Simulation summary

According to vdW-DF-cx, orthorhombic SrCuO<sub>2</sub> (space group Cmcm, orthorhombic) (shear strain of +3.6% between the [010] and [001] directions) has a DOS within ~0.2 eV of E<sub>F</sub> of 0.174 states/eV per atom, an energy difference ΔE with respect to the unstrained lattice of 4.329 meV/atom and a shear stress of 2.702 GPa.
According to PBEsol, gamma''-NbNi3 (space group I4/mmm) (+1% uniaxial strain along [110]) has a calculated band gap E<sub>g</sub> of 0.00 eV.
At the AM05 level, CaGa3Al (space group I4mm) (at 4 GPa) shows a calculated band gap E<sub>g</sub> of 0.00 eV.
At the PET-MAD-S 1.6 (machine-learned potential) level, orthorhombic LaLu<sub>3</sub>Se<sub>4</sub>F<sub>4</sub> (space group Imm2, orthorhombic) (remark: doubtful: the cell and its end members may not have kept one structure) shows a ΔE<sub>mix</sub> vs. Cmcm LuSeF and Cmcm LaSeF of 31.33 meV/atom.